Simulation summary

the RPA on the spins' coupling (on r2SCAN+U's orbitals) predicts that F₇K₃Mn₂ (I4/mmm) has a RPA energy gain of ferromagnetic over antiparallel alignment of -23 meV per magnetic atom and a RPA superexchange coupling across one anion of -4.5 meV.